At the PET-OMAD-S+D3(BJ) (machine-learned potential) level, Ir2ZnB2 (I4/mmm) (-1.2% biaxial strain in the (001) plane) shows a lowest optical phonon at the zone centre (negative if imaginary) of 137.6 cm⁻¹.